DFT results

Within r2SCAN+rVV10, Al$_8$MnLa$_2$ [P4/mmm, no. 123] (remark: doubtful: it includes the strain energy of another functional's geometry) is found to have a formation enthalpy of -0.3 eV/atom. Within SevenNet-0 (machine-learned potential), SnZrPb$_2$O$_6$ [P4/mmm, no. 123] (on the lattice of Ba2ZrSnO6) (remark: without LO-TO splitting) is found to have a highest Γ-point phonon frequency of 677 1/cm. HfWO5 [Pmn21] (-1.5% uniaxial strain along [100], other dimensions held) was studied in DFT-PBEsol (remark: doubtful), where its directionally averaged hole effective mass (harmonic mean) equals 1.540 m0. Within DFT-PBE, HfZrTi2S8 [Cmm2] (-1% biaxial strain in the (001) plane) is found to have a lattice parameter along the a axis of 8.410 angstrom, a unit-cell parameter b of 8.420 angstrom, a c lattice constant of 7.202 angstrom, a mass density of 4.050 g/cm^3, a ⟨d$_{NN}$⟩ of 2.397 angstrom and a minimum first-shell coordination distance d$_{min}$ of S of 2.335 angstrom. Within MACE-MPA-0 (machine-learned potential), CuAl [R$\bar{3}$m, no. 166] is found to have an energy relative to the C2/m phase of 87.62 meV/atom. Li$_6$CS [P$\bar{6}$m2, no. 187] was studied in DFT-PBE, where its volume per atom equals 13 Å^3/atom. Within DFT-r2SCAN, AlInYN$_3$ [P3m1, no. 156] (-2% biaxial strain in the (0001) plane) is found to have a directionally averaged hole effective mass (harmonic mean) of 0.693 m0. GeSi$_2$N$_4$ [R3m, no. 160] (+2.4% uniaxial strain along [1-100], other dimensions held) was studied in DFT-PBE, where its calculated E$_g$ (direct) equals 2.415 eV.